Calculated properties

crystal	space group	theory	volume [Å³ per atom]
MgPb3S4	R-3m	DFT (r2SCAN)	24.4